crystal	symmetry	system	method	average DOS within approximately ±0.2 eV of the Fermi level [states/eV per atom]	near-E_F spin polarization [%]	maximum local spin moment [Bohr magnetons]
Fe3Sn intermetallic	P6_3/mmc	(10-10) facet, thickness t = 13.9 Å	GGA-PBEsol	0.669	-12.39	2.443